First-principles data

formula  symmetry  method  lowest direct bandgap relative to the fundamental bandgap (one-shot GW with spin-orbit interaction) [eV]
K3GeTe3  C2/c  G0W0@r2SCAN (with r2SCAN's spin-orbit coupling added)  0.01
Ag3PSe4  Pmn21  G0W0@r2SCAN (with r2SCAN's spin-orbit coupling added)  0.19
pyrochlore Y2Hf2O7  Fd-3m  G0W0@r2SCAN (with r2SCAN's spin-orbit coupling added)  0.00
Ag2S  Cmcm  G0W0@r2SCAN (with r2SCAN's spin-orbit coupling added)  0.12
PtGeSe  Pca21  G0W0@r2SCAN (with r2SCAN's spin-orbit coupling added)  0.44
1T-PtS2  -  G0W0@r2SCAN (with r2SCAN's spin-orbit coupling added)  0.29
OsSi2  Cmce  G0W0@r2SCAN (with r2SCAN's spin-orbit coupling added)  0.15
LaCO  C2/m  G0W0@r2SCAN (with r2SCAN's spin-orbit coupling added)  0.00
AgGaTeSe  I212121  G0W0@r2SCAN (with r2SCAN's spin-orbit coupling added)  0.00
BiS2  C2/m  G0W0@r2SCAN (with r2SCAN's spin-orbit coupling added)  0.07